Calculated properties

Calculations on YNbO4 (I41/amd) with DFT-LDA yield a conduction-band effective mass of 0.94 m0. Calculations on HfZrTiS4Se2 (Cm) with rev-vdW-DF2 yield a mixing energy relative to Hf₂TiS₄Se₂ and Zr₂TiS₄Se₂ in the Cm structure of -0.817 meV atom⁻¹.